Calculated properties

- ordered Sn0.5Si2.5N4 (R-3m, #166): DFT-PBEsol electron effective mass 0.39 electron masses
- BaFBr (P4/nmm, #129), constrained to the BaFCl lattice: DFT-PBEsol electron effective mass 0.48 electron masses
- Hf2SnSiO8 (I-4m2, #119): DFT-PBEsol electron effective mass 0.53 electron masses
- Sr3ZrSn2O9 (Cmmm, #65), (010) in-plane biaxial strain of +2%: SCAN electron effective mass 0.32 electron masses